DFT results

Mn2CoIn (space group F-43m, No. 216), Zn_Co, 1 in 8 by r2SCAN+rVV10 (remark: doubtful) -> substitution energy 2.32 eV
HfTi3C2Se2 (space group P3m1), B substituting for C (next to 3 Hf and 3 Ti), 1 in 8 by DFT-r2SCAN -> substitution energy 0.68 eV
Ti2Fe3Sb2 (space group R3m, No. 160), Se_Sb (13-fold site), 1 in 8 by PET-OMat-S+D3(BJ) (machine-learned potential) -> substitution energy 0.43 eV
AlAs (aluminium arsenide) (space group P4_2/mnm, No. 136), Se_As, 1 in 16 by DFT-r2SCAN -> substitution energy 0.75 eV